Computed values

- Pt4Al2P3I3 (P3m1): PET-OMAD-S (machine-learned potential) B0 76 GPa